r2SCAN predicts that Be2Cs3O6Pa (space group P-3m1, #164) has an elastic constant (C11) of 149 GPa, an elastic constant (C12) of 43.1 GPa, an elastic constant (C13) of 19.1 GPa, an elastic constant (C33) of 55.8 GPa, an elastic constant (C44) of 9.3 GPa and an elastic constant (C14) of -1.4 GPa.

r2SCAN predicts that InLaMnS3 (space group Pnma, #62) has an elastic constant (C11) of 74.9 GPa, an elastic constant (C12) of 35.8 GPa, an elastic constant (C13) of 28.4 GPa, an elastic constant (C22) of 66.9 GPa, an elastic constant (C23) of 27.0 GPa and an elastic constant (C33) of 56.1 GPa.

r2SCAN+rVV10 gives C8H22MnSi2 (space group P-1) an elastic constant (C11) of 33.3 GPa, an elastic constant (C12) of 4.7 GPa, an elastic constant (C13) of 5.3 GPa, an elastic constant (C22) of 17.2 GPa, an elastic constant (C23) of 7.4 GPa and an elastic constant (C33) of 21.5 GPa.

r2SCAN gives Cu4P10Sb (space group R3m, #160) an elastic constant (C11) of 146 GPa, an elastic constant (C12) of 46.5 GPa, an elastic constant (C13) of 40.3 GPa, an elastic constant (C33) of 203 GPa, an elastic constant (C44) of 53.7 GPa and an elastic constant (C14) of 16.2 GPa.

r2SCAN+U gives CaCrLaO6W (space group Pc, #7) an elastic constant (C46) of 1.2 GPa.

r2SCAN gives 6H-Ba3InO9Ru2 an elastic constant (C11) of 223 GPa, an elastic constant (C12) of 82.8 GPa, an elastic constant (C13) of 87.5 GPa, an elastic constant (C33) of 249 GPa and an elastic constant (C44) of 45.1 GPa.

r2SCAN+U predicts that Y2Co(SO4)2(TeO3)2 (space group P-1) has an elastic constant (C45) of 3.7 GPa, an elastic constant (C46) of -4.2 GPa and an elastic constant (C56) of 7.6 GPa.

r2SCAN predicts that Al4Ti5Zn (space group P4/mmm, #123) has an elastic constant (C11) of 223 GPa, an elastic constant (C12) of 49.8 GPa, an elastic constant (C13) of 85.3 GPa, an elastic constant (C33) of 185 GPa, an elastic constant (C44) of 119 GPa and an elastic constant (C66) of 44.5 GPa.

r2SCAN predicts that Mo6NbTi (space group P4/mmm, #123) has an elastic constant (C11) of 357 GPa, an elastic constant (C12) of 213 GPa, an elastic constant (C13) of 149 GPa, an elastic constant (C33) of 422 GPa, an elastic constant (C44) of 71.0 GPa and an elastic constant (C66) of 135 GPa.

r2SCAN predicts that Cu4HfSc2Si4 (space group Immm, #71) has an elastic constant (C44) of 91.4 GPa, an elastic constant (C55) of 81.1 GPa and an elastic constant (C66) of 118 GPa.

r2SCAN+U predicts that CaCoO3 (space group P-1, #2) has an elastic constant (C44) of 36.2 GPa, an elastic constant (C55) of 55.4 GPa, an elastic constant (C66) of 24.0 GPa, an elastic constant (C14) of -4.7 GPa, an elastic constant (C15) of 35.8 GPa and an elastic constant (C16) of 1.3 GPa.

r2SCAN predicts that PtS (platinum monosulfide) (space group P42/m, #84) has an elastic constant (C16) of -21.6 GPa.

r2SCAN predicts that S3SrY2 (space group P-3m1, #164) has an elastic constant (C11) of 135 GPa, an elastic constant (C12) of 45.6 GPa, an elastic constant (C13) of 57.0 GPa, an elastic constant (C33) of 131 GPa, an elastic constant (C44) of 66.2 GPa and an elastic constant (C14) of 26.4 GPa.

r2SCAN+rVV10 predicts that C11H20N2O4 (space group P-1, #2) has an elastic constant (C44) of 9.5 GPa, an elastic constant (C55) of 8.5 GPa, an elastic constant (C66) of 9.6 GPa, an elastic constant (C14) of 0.5 GPa, an elastic constant (C15) of -1.7 GPa and an elastic constant (C16) of -0.8 GPa.

r2SCAN predicts that MgSnZnZr (space group Pmmm, #47) has an elastic constant (C44) of 58.6 GPa, an elastic constant (C55) of 60.1 GPa and an elastic constant (C66) of 66.4 GPa.

r2SCAN gives La3Ni4P4 (space group Immm, #71) an elastic constant (C44) of 76.3 GPa, an elastic constant (C55) of 85.7 GPa and an elastic constant (C66) of 69.2 GPa.

r2SCAN+rVV10 predicts that FGaTe (space group Pm, #6) has an elastic constant (C44) of 21.8 GPa, an elastic constant (C55) of 9.1 GPa, an elastic constant (C66) of 24.4 GPa, an elastic constant (C15) of -8.6 GPa, an elastic constant (C25) of 1.2 GPa and an elastic constant (C35) of -9.7 GPa.

r2SCAN predicts that FeMnNbTi (space group F-43m, #216) has an elastic constant (C11) of 432 GPa, an elastic constant (C12) of 111 GPa and an elastic constant (C44) of 81.6 GPa.

r2SCAN predicts that AgBa2GePd6 (space group C2/m, #12) has an elastic constant (C46) of -4.9 GPa.

r2SCAN+U predicts that Ni3VO4(AsO4) (space group C2/m) has an elastic constant (C44) of 79.7 GPa, an elastic constant (C55) of 68.4 GPa, an elastic constant (C66) of 69.9 GPa, an elastic constant (C15) of -0.8 GPa, an elastic constant (C25) of -0.3 GPa and an elastic constant (C35) of 2.0 GPa.

r2SCAN+rVV10 gives C10H12S4 (space group P-1, #2) an elastic constant (C24) of 3.0 GPa, an elastic constant (C25) of 0.8 GPa, an elastic constant (C26) of -2.3 GPa, an elastic constant (C34) of -2.1 GPa, an elastic constant (C35) of 2.3 GPa and an elastic constant (C36) of -1.4 GPa.

r2SCAN predicts that suolunite (Ca2Si2O5(OH)2·H2O) has an elastic constant (C44) of 46.0 GPa, an elastic constant (C55) of 47.8 GPa and an elastic constant (C66) of 47.4 GPa.

r2SCAN predicts that Ti5Ge2Si2 (space group Cmce) (remark: elastically unstable) has an elastic constant (C44) of 67.0 GPa, an elastic constant (C55) of 67.7 GPa and an elastic constant (C66) of -41.4 GPa.

r2SCAN gives Ag2AlY4Zn (space group R-3m, #166) an elastic constant (C11) of 116 GPa, an elastic constant (C12) of 51.2 GPa, an elastic constant (C13) of 40.0 GPa, an elastic constant (C33) of 126 GPa, an elastic constant (C44) of 27.7 GPa and an elastic constant (C14) of -11.9 GPa.